Calculated properties

Within WC, TiNbVTaO8 (space group Pm, monoclinic) (remark: doubtful: it includes the strain energy of another functional's geometry) is found to have an enthalpy of formation of -2.7 eV per atom.

The (101) surface of φ-AgIn2 (space group I4/mcm) (11.1 Å film) was studied in r2SCAN meta-GGA, where its vacuum work function equals 4.1 eV.